Simulation summary

Q: What does GFN1-xTB (tight binding) give for In2Ga5N7 (space group I-4m2)?
A: The volume per atom is 14.0 Å3/atom.

Q: What does GGA-PBE give for rhombohedral B2NP (space group R3m, No. 160) (under biaxial strain of +0.75% in the (0001) plane)?
A: The ε_⊥ (normal to the (0001) plane) is -0.175 %.

Q: What does GGA-PBEsol give for Co3NiSi8 (space group C2/m) (+0.5% biaxial strain in the (001) plane)?
A: The unit cell dimension a is 12.56 Å, the unit cell dimension b is 3.781 Å, the cell parameter along the c axis is 6.486 Å, the ρ_calc is 5.044 g/cm³, the average nearest-neighbor distance is 2.297 Å and the min. Ni–1NN distance is 2.324 Å.

Q: What does DFT-LDA give for B20 CoGe (space group P213) (at 2 GPa) (remark: without LO-TO splitting)?
A: The maximum zone-center phonon frequency (no LO-TO splitting) is 309 cm-1.

Task: estimate the LAK result for Mn2SSe (space group P-6m2) (-2% uniaxial strain along [1-100]).
Answer: theoretical smallest valence-to-conduction band gap at the same k-point 0.798 eV

Q: What does DFT-LDA give for rhombohedral IrNi (space group R-3m, No. 166)?
A: The ρ_calc is 17.13 g/cm³, the average nearest-neighbor distance is 2.541 Å, the unit cell dimension a is 2.624 Å, the cell parameter along the c axis is 12.24 Å and the mean bond length between the Ni site and its 12 nearest neighbours is 2.582 Å.

Q: What does SCAN give for GaAlN2 (space group P3m1) (-1% uniaxial strain along [11-20])?
A: The theoretical smallest valence-to-conduction band gap at the same k-point is 3.447 eV.

Task: estimate the r²SCAN result for tetragonal V5B2Si (space group I4/mcm, No. 140) (ε_[001] = -1%, uniaxial).
Answer: density of states N(E) averaged over approximately E_F ± 0.4 eV 0.431 states/eV per atom, strain energy 1.444 meV atom⁻¹ and uniaxial stress (tension positive) -4.034 GPa